compound	space group	case	functional	result
BaPt2P3	P21/c	cobalt substitutional on platinum (Co_{Pt}) (site 1 of 3), 1 out of 8	r2SCAN	cell parameter a 8.272 Å; lattice constant b 5.768 Å; unit-cell edge length c 11.77 Å; doped-site bond distance d_avg, averaged over the 4 nearest neighbours 2.224 Å; lattice volume change on a per-atom basis -0.910 %
Rb2AgCl7	C2/m	-	HSE06	cell parameter a 11.54 Å; lattice constant b 6.990 Å; unit-cell edge length c 9.029 Å; mass density 2.686 g/cc; mean nearest-neighbor separation 2.512 Å; conventional-cell β 116.6 degrees
AgCu2SbSe4	I-42m	tin substitutional on antimony (Sn_{Sb}), 1 out of 4	r2SCAN	cell parameter a 5.829 Å; unit-cell edge length c 11.34 Å; doped-site bond distance d_avg, averaged over the 4 nearest neighbours 2.568 Å; lattice volume change on a per-atom basis -0.318 %
ZrRh5Al4	P4/mmm	-	r2SCAN	cell parameter a 2.967 Å; unit-cell edge length c 15.96 Å; mass density 8.434 g/cc; mean nearest-neighbor separation 2.591 Å; shortest interatomic contact 2.552 Å
α-quartz GeO2	P3121	Se substituting for O, 2.08% Se	HSE06	cell parameter a 5.088 Å; unit-cell edge length c 5.738 Å; doped-site bond distance d_avg, averaged over the 2 nearest neighbours 2.280 Å; lattice volume change on a per-atom basis 2.496 %
AuCu3	P63/mmc	lithium substitutional on copper (Li_{Cu}), 1 out of 18	r2SCAN	cell parameter a 5.280 Å; unit-cell edge length c 4.317 Å; doped-site bond distance d_avg, averaged over the 12 nearest neighbours 2.645 Å; lattice volume change on a per-atom basis 0.090 %
La8As5P	I-4	potassium substitutional on lanthanum (K_{La}) (9-fold site), 1 out of 16	r2SCAN	cell parameter a 9.204 Å; unit-cell edge length c 9.243 Å; doped-site bond distance d_avg, averaged over the 9 nearest neighbours 3.368 Å; lattice volume change on a per-atom basis 0.659 %
Ca2Pd9Bi	P4/mmm	Zn substituting for Pd (site 1 of 4), 1 in 18	r2SCAN	cell parameter a 4.152 Å; unit-cell edge length c 11.95 Å; doped-site bond distance d_avg, averaged over the 12 nearest neighbours 2.831 Å; lattice volume change on a per-atom basis 0.225 %
pyrite-type PbO2	Pa-3	nickel substitutional on lead (Ni_{Pb}), 1 out of 8	r2SCAN	cell parameter a 5.276 Å; doped-site bond distance d_avg, averaged over the 6 nearest neighbours 1.944 Å; lattice volume change on a per-atom basis -4.999 %
CsMg2Zn2As3	Pmmm	-	r2SCAN	cell parameter a 4.211 Å; lattice constant b 4.412 Å; unit-cell edge length c 10.78 Å
Ag5SF4	I4/m	-	PBEsol	cell parameter a 7.807 Å; unit-cell edge length c 4.862 Å; mass density 7.255 g/cc; mean nearest-neighbor separation 2.264 Å; shortest interatomic contact 2.225 Å
Ga7P3As3Sb	Imm2	Sn substituting for As (site 2 of 3), 1 in 6	r2SCAN	cell parameter a 3.987 Å; lattice constant b 3.985 Å; unit-cell edge length c 40.27 Å; doped-site bond distance d_avg, averaged over the 4 nearest neighbours 2.584 Å; lattice volume change on a per-atom basis 1.864 %